DFT results

SevenNet-l3i5 (machine-learned potential) gives WTaCuAl₅ in P4/mmm a ΔE_f of -0.2 eV atom⁻¹.

DFT-LDA predicts that Ge₂SbInS₅ in P3m1 (remark: doubtful: it includes the strain energy of another functional's geometry) has a ΔE_f of -0.4 eV atom⁻¹.